rock salt Al0.67Sc0.33N with Ga on 8.33% of the cation sites, stress-free, one quasi-random Al28Sc16Ga4N48 cell | r2SCAN+rVV10 | CN_eff(Al): 5.9 | mean bond length at Al sites: 2.071 angstrom | CN_eff(Sc): 5.9 | mean bond length at Sc sites: 2.165 angstrom | CN_eff(Ga): 5.8 | mean bond length at Ga sites: 2.108 angstrom
zinc-blende-type AlN alloyed with Ca and Si at cation fractions of 4.17% and 4.17%, respectively, fully relaxed Al44Ca2Si2N48 supercell, one special quasi-random structure | r2SCAN+rVV10 | CN_eff(Al): 4.0 | mean bond length at Al sites: 1.893 angstrom | CN_eff(Si): 4.0 | mean bond length at Si sites: 1.777 angstrom | CN_eff(Ca): 4.0 | mean bond length at Ca sites: 2.199 angstrom
B3-type Al0.67Sc0.33N with Ga at 16.7% cation-site occupancy, fully relaxed Al24Sc16Ga8N48 supercell, one special quasi-random structure | r2SCAN+rVV10 | CN_eff(Al): 4.0 | mean bond length at Al sites: 1.911 angstrom | CN_eff(Sc): 4.0 | mean bond length at Sc sites: 2.072 angstrom | CN_eff(Ga): 4.0 | mean bond length at Ga sites: 1.962 angstrom
Ga-substituted Al0.75Sc0.25N in the layered hexagonal phase, kept flat, with Ga at 25% cation-site occupancy, fully relaxed Al24Sc12Ga12N48 supercell, one special quasi-random structure | r2SCAN+rVV10 | CN_eff(Al): 4.4 | mean bond length at Al sites: 1.966 angstrom | CN_eff(Ga): 4.4 | mean bond length at Ga sites: 2.001 angstrom | CN_eff(Sc): 4.8 | mean bond length at Sc sites: 2.110 angstrom
wurtzite AlN with Ca on 16.7% of the cation sites and Ti on 16.7% of the cation sites, (0001) film at -3% biaxial strain, one quasi-random Al32Ca8Ti8N48 cell | r2SCAN+rVV10 | CN_eff(Al): 3.9 | mean bond length at Al sites: 1.881 angstrom | CN_eff(Ca): 4.0 | mean bond length at Ca sites: 2.243 angstrom | CN_eff(Ti): 3.9 | mean bond length at Ti sites: 1.906 angstrom
wurtzite AlN with Zn on 16.7% of the cation sites and Zr on 16.7% of the cation sites, (0001) film at -2% biaxial strain, one quasi-random Al32Zn8Zr8N48 cell | r2SCAN+rVV10 | CN_eff(Al): 4.0 | mean bond length at Al sites: 1.883 angstrom | CN_eff(Zn): 3.9 | mean bond length at Zn sites: 2.019 angstrom | CN_eff(Zr): 3.9 | mean bond length at Zr sites: 2.049 angstrom
wurtzite Al0.75Sc0.25N with Gd on 16.7% of the cation sites, stress-free, one quasi-random Al28Sc12Gd8N48 cell | r2SCAN+rVV10 | CN_eff(Al): 3.9 | mean bond length at Al sites: 1.918 angstrom | CN_eff(Gd): 4.1 | mean bond length at Gd sites: 2.245 angstrom | CN_eff(Sc): 4.0 | mean bond length at Sc sites: 2.098 angstrom
zinc-blende-type AlN alloyed with Ca and Zr at cation fractions of 25% and 25%, respectively, fully relaxed Al24Ca12Zr12N48 supercell, one special quasi-random structure | r2SCAN+rVV10 | CN_eff(Al): 3.9 | mean bond length at Al sites: 1.922 angstrom | CN_eff(Zr): 3.9 | mean bond length at Zr sites: 2.072 angstrom | CN_eff(Ca): 3.9 | mean bond length at Ca sites: 2.300 angstrom
polar orthorhombic (Pca2_1) ZrO2, Al on 6.25% of cation sites, Ga on 6.25% of cation sites, compensating O vacancies on 3.12% of O sites, fully relaxed Zr28Al2Ga2O62 supercell, one special quasi-random structure | r2SCAN+rVV10 (remark: the polar phase is strongly distorted) | CN_eff(Al): 4.9 | mean bond length at Al sites: 1.886 angstrom | CN_eff(Zr): 6.3 | mean bond length at Zr sites: 2.127 angstrom | CN_eff(Ga): 5.3 | mean bond length at Ga sites: 1.963 angstrom
Ga-Y co-doped wurtzite AlN with 16.7% Ga and 16.7% Y on the cation sites, fully relaxed Al32Ga8Y8N48 supercell, one special quasi-random structure | r2SCAN+rVV10 | CN_eff(Al): 4.0 | mean bond length at Al sites: 1.908 angstrom | CN_eff(Ga): 4.0 | mean bond length at Ga sites: 1.963 angstrom | CN_eff(Y): 4.0 | mean bond length at Y sites: 2.205 angstrom
AlN in the flat-layer P6_3/mmc-type hexagonal structure (planarity imposed), with Ca on 12.5% and Ge on 12.5% of cation sites, fully relaxed Al36Ca6Ge6N48 supercell, one special quasi-random structure | r2SCAN+rVV10 | CN_eff(Al): 4.3 | mean bond length at Al sites: 1.952 angstrom | CN_eff(Ge): 4.5 | mean bond length at Ge sites: 1.942 angstrom | CN_eff(Ca): 4.8 | mean bond length at Ca sites: 2.233 angstrom
tetragonal (P42/nmc) ZrO2 with Al on 6.25% of the cation sites and compensating vacancies on 1.56% of the O sites, clamped to the polar phase's (111) plane at -1% biaxial strain, in its own lowest orientation, one quasi-random Zr30Al2O63 cell | r2SCAN+rVV10 | CN_eff(Al): 4.0 | mean bond length at Al sites: 1.819 angstrom | CN_eff(Zr): 6.5 | mean bond length at Zr sites: 2.143 angstrom | CN_eff(O): 3.1 | mean bond length at O sites: 2.115 angstrom